quartz (SiO2) (P3221, No. 154), C replacing O neighboring As replacing Si, charge 0, spin 1/2, about C1 symmetry, nucleus: O with 1 C at 1.35 Å and 1 Si at 1.64 Å, 1.35 Å from the atom with the most spin by r²SCAN on HSE06 geometries → nuclear quadrupole coupling constant of ¹⁷O -9.64 MHz, Voronoi spin population of the atom 0.111 electrons
ferroelectric orthorhombic HfO2, vacancy on the O sublattice neighboring C replacing O, charge -1, spin 1/2, on the O site with 3 Hf at a mean 2.10 Å and the O site with 4 Hf at a mean 2.18 Å, about C1 symmetry, nucleus: O with 4 Hf at 2.13 to 2.27 Å, 2.15 Å from the atom with the most spin by r²SCAN on HSE06 geometries (remark: this charge is never the stable one; the electron may be partly the host's own) → nuclear quadrupole coupling constant of ¹⁷O -1.21 MHz, Voronoi spin population of the atom 0.017 electrons
alpha-Al2O3 (R-3c), Sb on Al's site, charge +1, spin 1/2, about C3 symmetry, nucleus: O with 4 Al at 1.84 to 2.00 Å, 4.2 Å from the atom with the most spin, mean of 3 alike by PBEsol on HSE06 geometries (remark: this charge is never the stable one; the sign means little, as η is near 1) → nuclear quadrupole coupling constant of ¹⁷O 1.98 MHz